First-principles data

crystal & symmetry & case & theory & remark & result & experimental value \\
\hline
Fe$_5$PtNi$_4$(110) surface & Pmmm, orthorhombic & 8.4 Å film & PBE & - & net magnetic moment μ 1.71 μB per atom & - \\
LiAlSi(001) surface & P4/nmm, tetragonal & 19.9 Å film & RPBE+D3 & - & density of states within about 0.2 eV of the Fermi energy 0.168 states/eV per atom & - \\
diamond cubic tin & - & - & PBE & doubtful & density of states within about 0.2 eV of the Fermi energy 0.058 states/eV per atom & - \\
PbCdSeTe(11$\bar{2}$0) surface & R3m, rhombohedral & 8.5 Å film & r²SCAN+rVV10 & doubtful: it includes the strain energy of another functional's geometry & surface energy per unit area 0.40 J m⁻² & - \\
α-gallium oxide(0001) surface & - & 4.5 Å film & HSE06@PBE & - & calculated minimum direct band gap 3.923 eV & bulk Ga2O3 (corundum, R-3c): smallest direct gap 5.32 eV \\
tantalum arsenide(110) surface & I4$_1$md, tetragonal & 3.6 Å film & PW91 & - & E$_{vac}$ − E$_F$ 4.31 eV & - \\
cubic perovskite potassium nickel trifluoride & Pm$\bar{3}$m, cubic & Fe$_\text{Ni}$, 1 in 6 & PBEsol & doubtful: the moment doesn't fit the electron count, so bands are partly filled on this k-mesh & total magnetization of the cell 2.427 Bohr magnetons; maximum spin magnetic moment on a single atom 3.670 Bohr magnetons & - \\
HfZrS$_2$Te$_2$ & Pm, monoclinic & sheet, 2 layers & PBE+D3(BJ) & doubtful & E$_{vac}$ − E$_F$ 4.68 eV & - \\
W$_2$MoS$_5$Se & Cm, monoclinic & sheet, 2 layers & PET-MAD-S 1.6+D3(BJ) (machine-learned potential) & - & cleavage energy E$_{cl}$ 0.50 J m⁻² & - \\
SnGe$_3$ & P3m1, trigonal & - & LDA & - & density of states within about 0.2 eV of the Fermi energy 0.068 states/eV per atom & - \\
Bi$_2$Sb$_2$S$_3$Te$_3$ & Cm, monoclinic & - & HSE06@PBE & - & calculated E$_g$ 0.38 eV & - \\
Pb3S2Se & P-1 & neutral Se-on-S antisite (site 3 of 3), 36-atom cell & HSE06 & - & calculated max. energy gap near E$_F$ 0.851 eV; calculated energy of the lowest unoccupied state relative to the highest occupied state 0.851 eV & - \\
HfNbCrN3 & P3m1 & neutral Cr vacancy, 24-atom cell, from the pure elements & PET-OMat-S (machine-learned potential) & - & defect formation energy -0.11 eV & - \\
In$_2$GaAlO$_6$ & P$\bar{6}$m2, hexagonal & Al$_\text{In}^{×}$, 30-atom cell, from the pure elements & PBE & - & defect formation energy -2.94 eV & - \\
Al$_3$InPAs$_3$ & Amm2, orthorhombic & As$_\text{In}^{×}$, 32-atom cell & PBEsol & - & average outward breathing displacement of the defect's nearest neighbours -0.005 Å; greatest distance moved by any host atom 0.014 Å & - \\
Mo$_2$SSe$_3$ & P3m1, trigonal & Sb$_\text{Mo}$ (next to 6 Se), 1 in 8 & PBE+D3(BJ) & - & cell parameter a 3.318 Å; c 12.42 Å; mean dopant–neighbour distance over the 6 closest atoms 2.671 Å; relative change in volume per atom 3.484 % & - \\
InGa$_3$Al$_2$N$_6$ & P3m1, trigonal & V$_\text{Al}^{×}$ (site 1 of 2), 36-atom cell & PBE & - & average outward breathing displacement of the defect's nearest neighbours 0.326 Å; greatest distance moved by any host atom 0.356 Å & - \\
chalcostibite copper antimony disulfide(100) surface & Pnma, orthorhombic & 12.0 Å film & r2SCAN & - & ionization potential 5.10 eV & CuSbS2 (Pnma): ionisation energy 4.98 eV (XPS) \\
HZO(010) surface & Pc, monoclinic & 10.1 Å film & HSE06@PBE & - & ionization potential 8.24 eV & - \\
MgSiTe3 & No. 160 & 2D sheet, thickness 1 layer & rVV10 & - & formation energy from the elements -0.09 eV/atom & - \\
germanium-IV(110) surface & - & 7.5 Å film, hydrogen-capped & PW91 & - & ionization potential 4.49 eV & - \\
Hf$_3$Zr$_2$N$_5$(010) surface & Immm, orthorhombic & 6.8 Å film & PBEsol & - & surface energy per unit area 1.67 J m⁻² & - \\
BiCuSeO & P4/nmm, tetragonal & V$_\text{Bi}^{×}$, 32-atom cell, from the pure elements & AM05 & doubtful: it includes the strain energy of another functional's geometry & defect formation energy 1.34 eV & - \\
strontium zirconate(100) surface & Pnma, orthorhombic & 8.7 Å film & PBEsol & - & CBM depth below vacuum 2.34 eV & - \\